Calculated properties

Formula	Space group	Functional	Formation energy [eV/atom]
ScAlO3	C2/m	SevenNet-l3i5 (machine-learned potential)	-3.26
GeLiO$_5$Ta	C2/c, monoclinic	PBEsol	-2.40
HfMoN2	P-6m2	PBEsol	-1.13
Hg$_2$PbS$_4$Sn	Cmmm, orthorhombic	PBEsol	-0.30